DFT results

Task: estimate the optB88-vdW result for CdP4Sb2Zn2 in P-42m (remark: doubtful: the cell and its end members may not have kept one structure).
Answer: formation energy referenced to the P-43m phases of Zn3Sb2P4 and Cd3Sb2P4 -6.778 meV per atom